Calculated properties

With r2SCAN, we obtain for BaSbO<sub>3</sub> [R-3] a ΔE<sub>f</sub> of -2.20 eV/atom. With LDA, we obtain for Cs<sub>2</sub>NaScH<sub>6</sub> [Fm-3m] a ΔE<sub>f</sub> of -0.40 eV/atom. Calculations on Ti<sub>2</sub>Mo [I4/mmm] with HSE06 yield a ΔE<sub>f</sub> of -0.01 eV/atom. Calculations on BiRhF6 [R-3] with WC yield a ΔE<sub>f</sub> of -1.89 eV/atom. Calculations on GeSi<sub>4</sub>C<sub>5</sub> [Imm2] with PBEsol yield a ΔE<sub>f</sub> of -0.14 eV/atom. Calculations on BaCaLa2Ir [P4/mmm] with mBEEF yield a ΔE<sub>f</sub> of -0.35 eV/atom. With PBEsol+D3(BJ), we obtain for Cs<sub>3</sub>RbSr<sub>2</sub>Ca<sub>2</sub>As<sub>4</sub> [Fmm2] (remark: doubtful: it includes the strain energy of another functional's geometry) a ΔE<sub>f</sub> of -0.84 eV/atom. Calculations on SrLaRu [Cmcm] with MACE-MPA-0 (machine-learned potential) yield a ΔE<sub>f</sub> of -0.04 eV/atom. Calculations on Ca<sub>2</sub>Ag<sub>3</sub>Au [R-3m] with PBEsol yield a ΔE<sub>f</sub> of -0.38 eV/atom. Calculations on Zn4SSeTe2 [P-42m] with PBEsol+D3 yield a ΔE<sub>f</sub> of -0.41 eV/atom. With PBEsol, we obtain for WRuCu<sub>2</sub> [I4/mmm] a ΔE<sub>f</sub> of 0.24 eV/atom. Calculations on InSb<sub>3</sub>STe<sub>5</sub> [Cm] with PET-OMAD-S+D3(BJ) (machine-learned potential) yield a ΔE<sub>f</sub> of -0.19 eV/atom. Calculations on PbCd<sub>5</sub>Te<sub>6</sub> [R3] with LDA yield a ΔE<sub>f</sub> of -0.30 eV/atom. With LDA, we obtain for LiAgS [F-43m] a ΔE<sub>f</sub> of -0.61 eV/atom. Calculations on MnRuP<sub>4</sub> [P2/m] with r2SCAN yield a ΔE<sub>f</sub> of -0.52 eV/atom. With SCAN+rVV10, we obtain for K<sub>4</sub>SiGeP<sub>4</sub> [I222] a ΔE<sub>f</sub> of -0.54 eV/atom. Calculations on HfSn3SSe7 [P3m1] with rVV10 yield a ΔE<sub>f</sub> of -0.56 eV/atom. Calculations on Bi<sub>2</sub>OTe<sub>2</sub> [C2/m] with PBEsol (remark: doubtful: it includes the strain energy of another functional's geometry) yield a ΔE<sub>f</sub> of -0.51 eV/atom. With PBEsol, we obtain for K<sub>2</sub>CdSiS<sub>4</sub> [C2] (remark: doubtful: it relaxed to a cell whose proportions differ from the given one's by over 8%) a ΔE<sub>f</sub> of -1.00 eV/atom. With HSE06, we obtain for La<sub>2</sub>Ru<sub>4</sub>ZnGe<sub>3</sub> [P-4m2] a ΔE<sub>f</sub> of -0.60 eV/atom. With PBEsol, we obtain for MgY<sub>2</sub>SiO<sub>6</sub> [R-3] a ΔE<sub>f</sub> of -3.25 eV/atom. Calculations on CaSiAs<sub>2</sub> [I-42d] with HSE06 yield a ΔE<sub>f</sub> of -0.66 eV/atom. With LDA, we obtain for Ti<sub>4</sub>HfRu [P4/mmm] a ΔE<sub>f</sub> of -0.23 eV/atom. Calculations on SrSi<sub>4</sub>O<sub>9</sub> [P-6c2] with r2SCAN yield a ΔE<sub>f</sub> of -3.08 eV/atom. With PET-MAD-S 1.6 (machine-learned potential), we obtain for Y<sub>2</sub>Zn<sub>6</sub>In [P-3m1] a ΔE<sub>f</sub> of -0.39 eV/atom. Calculations on V<sub>5</sub>Ir [Cmmm] with PBEsol yield a ΔE<sub>f</sub> of -0.32 eV/atom. With r2SCAN, we obtain for LuCuSn [P6<sub>3</sub>mc] a ΔE<sub>f</sub> of -0.61 eV/atom. With r2SCAN, we obtain for NaAlPo<sub>2</sub> [I4/mcm] a ΔE<sub>f</sub> of -0.60 eV/atom. Calculations on Ag<sub>2</sub>GaAl<sub>2</sub> [P2/m] with r2SCAN+rVV10 (remark: doubtful: it includes the strain energy of another functional's geometry) yield a ΔE<sub>f</sub> of 0.14 eV/atom. Calculations on SrScGa [P4/nmm] with GAM (remark: doubtful: it relaxed to a cell whose proportions differ from the given one's by over 8%) yield a ΔE<sub>f</sub> of -0.10 eV/atom. Calculations on InGaAlP<sub>3</sub> [Pmm2] with r2SCAN yield a ΔE<sub>f</sub> of -0.53 eV/atom. Calculations on MgCd<sub>3</sub>Te<sub>4</sub> [I-42m] with LDA yield a ΔE<sub>f</sub> of -0.48 eV/atom.